DFT results

Crystal & Symmetry & Theory & Result \\
\hline
Na$_2$MnSe$_2$S & C2/m, #12 & r2SCAN meta-GGA & magnetization M 0.00 Bohr magnetons per atom \\
Sc$_3$Ti$_2$Zn$_3$ & Immm, #71 & r2SCAN meta-GGA & maximum spin moment within an atomic sphere 0.65 μB \\
Rb$_2$Pu$_3$VO$_{12}$ & C2/m, #12 & r²SCAN+U & magnetization 0.26 T \\
Ta3GeB & Cmcm & r2SCAN meta-GGA & lightness (L*) 76; a* 1; CIE b* 4; C* (CIELAB color) 4 \\
tetragonal tantalum vanadium gold nitride (TaV2AuN) & P4/mmm, tetragonal & r2SCAN meta-GGA & average Ta Bader charge 1.50 e; average V Bader charge 1.14 e; average Au Bader charge -1.85 e; average N Bader charge -1.92 e \\
CaLaNpO$_6$ & P$\bar{3}$1c, #163 & r²SCAN shifted to the HSE06 gap & ordinary index n$_o$ at 589 nm (E ⊥ c) 2.16; real part of the refractive index for E ∥ c at 589 nm 2.07 \\
TiAgB & P$\bar{3}$m1, #164 & r2SCAN meta-GGA & average Ti Bader charge 1.34 e; average Ag Bader charge -0.43 e; average B Bader charge -0.92 e \\
TlHgGaF$_6$ & P312, #149 & r2SCAN meta-GGA & mean atoms-in-molecules (AIM) basin volume for Tl 32.0 Å^3; mean atoms-in-molecules (AIM) basin volume for Hg 19.6 Å^3; mean atoms-in-molecules (AIM) basin volume for Ga 6.5 Å^3; mean atoms-in-molecules (AIM) basin volume for F 15.9 Å^3 \\
hexagonal YFeO$_3$ & P6$_3$cm, #185 & HSE06 hybrid DFT & highest Fe on-site moment magnitude within atom-centered spheres 3.91 μB; highest O on-site moment magnitude within atom-centered spheres 0.12 μB \\
Pd4CuGa & Cmmm & r2SCAN meta-GGA & resistivity × MFP, worst axis 15.1 ×10⁻¹⁶ Ω m² \\
LaPtBi$_2$ & P4/nmm, #129 & r²SCAN+rVV10 & lightness (L*) 77; a* 4; CIE b* 8; C* (CIELAB color) 9 \\
K$_5$HF$_4$ & R$\bar{3}$m, #166 & r²SCAN shifted to the HSE06 gap & optical absorption edge at 1 μm⁻¹ (direct transitions only) 5.82 eV; calculated optical absorption onset relative to E$_g$ 1.17 eV; optical absorption edge at 10 μm⁻¹ (direct transitions only) 5.99 eV; linear absorption coefficient (direct transitions, 589 nm) 0.00 per μm; theoretical maximum power conversion efficiency of a 0.5 μm thick solar cell from direct absorption 0.0 % \\